Task: estimate the PBE+D3(BJ) result for Zn2STe [P3m1] (-2.25% biaxial strain in the (11-20) plane, other dimensions held).
Answer: hole effective mass (harmonic mean over directions) 0.269 m_e, strain energy 11.41 meV atom⁻¹ and mean in-plane normal stress in the tension-positive convention -3.462 GPa

Q: What does PBE+U give for AlCu4Eu4Mg15 [Cmmm]?
A: The formation energy is -0.06 eV/atom.

Q: What does DFT (PBE) give for V3InO6 [R3] (no spin)?
A: The cell length a is 6.050 Å, the cell length c is 21.51 Å, the crystal density is 2.656 g/cm3 and the mean nearest-neighbour distance is 1.770 Å.

Q: What does MACE-MPA-0 (machine-learned potential) give for BaNa2NBr [P4/mmm]?
A: The mean atomic volume is 26.6 A^3/atom.

Measurements on CdTe (F-43m) find a shear modulus of 14.2 GPa, a Young's modulus of 36.52 GPa (cubic), a Poisson's ratio of 0.41 (zincblende), a longitudinal speed of sound of 3.35 km/s (zincblende) and a transverse speed of sound of 1.7 km/s (zincblende, 300 K).
Task: estimate the bond-order (force field) result for sphalerite-type cadmium telluride.
Answer: Hill-averaged shear modulus GH 15.75 GPa, Hill Young's modulus EH 41.38 GPa, E − EWZ 0.00 meV atom⁻¹, Poisson's ratio (Voigt–Reuss–Hill average) 0.314, vL (polycrystal) 3.149 km/s and transverse wave speed cT in a polycrystalline solid 1.641 km/s

Q: What does DFT (PBEsol) give for Sn8ZnNi [C222]?
A: The density of states within about 0.2 eV of the Fermi energy is 0.498 states/eV per atom.

Task: estimate the SCAN result for ZrHfN2 [Pmmn] (under biaxial strain of +2% in the (001) plane, other dimensions fixed).
Answer: density of states within about 0.2 eV of the Fermi energy 0.273 states/eV per atom

Q: What does PET-OMat-S (machine-learned potential) give for Ti5Co11 [P4mm]?
A: The formation energy is -0.23 eV/atom.

Q: What does HSE06@PBE give for a sheet of MoWTe4?
A: The ionization potential (IP) is 4.87 eV.

Task: estimate the DFT (r2SCAN) result for Mg2SiO4 [P-3m1].
Answer: lowest zone-center optical phonon frequency (negative if imaginary) 155.4 1/cm

Task: estimate the DFT (PBEsol) result for PdFeB [Ima2] (fixed FeCoB cell).
Answer: net magnetization 0.56 μ_B/atom

Q: What does MACE-MPA-0 (machine-learned potential) give for TaGa [Cmmm] (under uniaxial strain of +1.5% in the [010] direction)?
A: The lowest zone-center optical phonon frequency (negative if imaginary) is 54.39 1/cm.

In the lab, Co2Hf (C15, Fd-3m) at ambient pressure shows a = 6.896 Å (298 K).
Q: What does DFT-LDA give for Co2Hf [Fd-3m] (at 12 GPa)?
A: The cell length a is 6.595 Å, the crystal density is 13.72 g/cm3, the mean nearest-neighbour distance is 2.466 Å, the shortest Hf–neighbor distance in the first coordination shell is 2.734 Å, the maximum distance from Hf to its first-shell neighbors is 2.856 Å and the (V − V0)/V0 is -4.490 %.

Task: estimate the DFT-LDA result for MoW2NbS8 [P3m1] (under biaxial strain of -2% in the (0001) plane).
Answer: density of states within about 0.4 eV of the Fermi energy 0.190 states/eV per atom

Q: What does MACE-MPA-0 (machine-learned potential) give for NbBiLi2O6 [R3] (under biaxial strain of -1% in the (0001) plane)?
A: The strain energy is 1.396 meV atom⁻¹ and the mean in-plane normal stress in the tension-positive convention is -1.951 GPa.

Q: What does rev-vdW-DF2 give for Ge5S4Se6 [P-3m1] (under biaxial strain of +3.6% in the (0001) plane, other dimensions fixed)?
A: The density of states within about 0.4 eV of the Fermi energy is 0.289 states/eV per atom, the strain energy is 25.21 meV atom⁻¹ and the mean in-plane normal stress in the tension-positive convention is 4.823 GPa.